Q: What does hybrid DFT (HSE06) give for 6R-CaSi2 (space group R-3m) (remark: not checked against measurements)?
A: The spin-summed Fermi surface area is 6.21 Å⁻², the ⟨vF⟩ is 7.04 ×10⁵ m/s and the DOS at EF is 0.129 states/(eV atom).

Q: What does ωB97M-V/C-PCM//B3LYP-D4 give for the aq. reaction producing Ge(OH)3(SiH3) + SiH4 from H2O + Ge(OH)2(SiH3)2 (in pure water, 1 M undissociated molecules, continuum solvation only) (remark: checked against only a few measurements)?
A: The Gibbs free energy of reaction at 25 °C is -43.0 kJ/mol.